Computed values

formula & space group & system & theory & surface energy σ [J m⁻²] \\
\hline
Ni$_{2}$GaSb & #31 & (100) surface, thickness t = 5.5 Å & DFT-PBEsol & 1.40 \\
GeSc2Te4 & I-4m2 & (100) surface, 8.9 Å film & PET-OMat-S (machine-learned potential) & 0.22 \\
rutile VO2 & P42/mnm & (100) surface, 9.1 Å film & DFT-PBEsol & 0.71 \\
Ta3WMo2 & Amm2 & (010) surface, 9.6 Å film & EAM (force field) & 2.52 \\